Computed values

[r2SCAN-D4/SMD//B3LYP-D4 with no outer waters] the aqueous equilibrium [Pt(OH)4(H2O)2] + NH3 ⇌ [Pt(NH3)(OH)4(H2O)] + H2O (remark: not checked against measurements, and ωB97M-V/SMD's mean absolute error on binding constants is 9.3 log units): log10 equilibrium constant (25 °C) = 12.9
[PBE0-D3(BJ)/SMD//B3LYP-D4 with 12 explicit outer waters] reaction [Hf(OH)2(H2O)6]²⁺ + C4H6O5 ⇌ [Hf(C4H4O5)(H2O)5]²⁺ + 3 H2O in aqueous solution, ligand, in any protonation state: L-malate (remark: not checked against measurements, and ωB97M-V/SMD's mean absolute error on binding constants is 2.5 log units): log10 equilibrium constant (25 °C) = 7.7
[PBE0-D3(BJ)/SMD//B3LYP-D4 with 12 explicit outer waters] ligand exchange between [TaF(OH)5]⁻ and HF yielding [TaOF2(OH)2(H2O)]⁻ and H2O in aqueous solution (remark: not checked against measurements, and ωB97M-V/SMD's mean absolute error on binding constants is 2.5 log units): log10 equilibrium constant (25 °C) = 9.1
[ωB97M-V/C-PCM//B3LYP-D4 with no outer waters] reaction [Ru(OH)4(H2O)2] + C2H8O7P2 ⇌ [Ru(C2H5O7P2)(OH)(H2O)2] + 3 H2O in aqueous solution, ligand, in any protonation state: 1-hydroxyethane-1,1-diphosphonate (remark: not checked against measurements, and ωB97M-V/SMD's mean absolute error on binding constants is 9.3 log units): log10 equilibrium constant (25 °C) = 17.3
[ωB97M-V/SMD//B3LYP-D4 with no outer waters] formation of [Ta(C4H3O5)(OH)3]⁻ and 3 H2O from [TaO(OH)4(H2O)]⁻ and C4H6O5 in water, ligand, in any protonation state: L-malate (remark: not checked against measurements, and ωB97M-V/SMD's mean absolute error on binding constants is 9.3 log units): log10 equilibrium constant (25 °C) = 17.8, ΔrG⦵(25 °C) = -101.7 kJ mol⁻¹
[DLPNO-CCSD(T)/CBS//B3LYP-D4 plus ωB97M-V/SMD solvation with no outer waters] aqueous-phase ligand exchange between [Ge(OH)4] and C9H7NO yielding [Ge(C9H6NO)(OH)3] + H2O, ligand, in any protonation state: 8-hydroxyquinolinate (remark: not checked against measurements, and ωB97M-V/SMD's mean absolute error on binding constants is 9.3 log units): log10 equilibrium constant (25 °C) = 0.1
[ωB97M-V/SMD//B3LYP-D4 with 12 explicit outer waters plus a DLPNO-CCSD(T) correction found without them] the aqueous equilibrium [WO2(C2O4)(OH)(H2O)]⁻ + C2H2O4 ⇌ [WO2(C2HO4)(C2O4)(H2O)]⁻ + H2O, ligand, in any protonation state: oxalate (remark: not checked against measurements, and ωB97M-V/SMD's mean absolute error on binding constants is 2.5 log units; a structure keeps a stray imaginary mode; a species may have a lower form): log10 equilibrium constant (25 °C) = -5.4
[ωB97M-V/SMD//B3LYP-D4 with no outer waters] the aqueous equilibrium [Ge(OH)6]²⁻ + C2H6O2 ⇌ [Ge(C2H4O2)(OH)4]²⁻ + 2 H2O, ligand, in any protonation state: ethylene glycol (remark: not checked against measurements, and ωB97M-V/SMD's mean absolute error on binding constants is 9.3 log units): log10 equilibrium constant (25 °C) = 3.7, ΔrG⦵(25 °C) = -21.2 kJ mol⁻¹
[DLPNO-CCSD(T)/CBS//B3LYP-D4 plus ωB97M-V/SMD solvation with no outer waters] aqueous-phase ligand exchange between [Ge(OH)4] and C4H6O5 yielding [Ge(C4H5O5)(OH)3] + H2O, ligand, in any protonation state: L-malate (remark: not checked against measurements, and ωB97M-V/SMD's mean absolute error on binding constants is 9.3 log units): log10 equilibrium constant (25 °C) = -3.5
[ωB97M-V/SMD//B3LYP-D4 with no outer waters] reaction [Hf(OH)4(H2O)2] + C5H2F6O2 ⇌ [Hf(C5HF6O2)(OH)3(H2O)] + 2 H2O in aqueous solution, ligand, in any protonation state: hexafluoroacetylacetonate (remark: not checked against measurements, and ωB97M-V/SMD's mean absolute error on binding constants is 9.3 log units): log10 equilibrium constant (25 °C) = 10.6, ΔrG⦵(25 °C) = -60.4 kJ mol⁻¹
[r2SCAN-D4/SMD//B3LYP-D4 with no outer waters] reaction [Hf(OH)4(H2O)2] + C6H6O3 ⇌ [Hf(C6H5O3)(OH)3(H2O)] + 2 H2O in aqueous solution, ligand, in any protonation state: maltolate (remark: not checked against measurements, and ωB97M-V/SMD's mean absolute error on binding constants is 9.3 log units): log10 equilibrium constant (25 °C) = 9.0
[r2SCAN-D4/SMD//B3LYP-D4 with no outer waters] reaction [Hf(OH)2(H2O)6]²⁺ + C2H5NO2 ⇌ [Hf(C2H4NO2)(OH)(H2O)4]²⁺ + 3 H2O in aqueous solution, ligand, in any protonation state: acetohydroxamate (remark: not checked against measurements, and ωB97M-V/SMD's mean absolute error on binding constants is 9.3 log units): log10 equilibrium constant (25 °C) = 11.6
[PBE0-D3(BJ)/SMD//B3LYP-D4 with 12 explicit outer waters] formation of [TiO(C2H3NO2)(OH)2]²⁻ and 2 H2O from [TiO(OH)4]²⁻ and C2H5NO2 in aqueous solution, ligand, in any protonation state: acetohydroxamate (remark: not checked against measurements, and ωB97M-V/SMD's mean absolute error on binding constants is 2.5 log units): log10 equilibrium constant (25 °C) = 7.4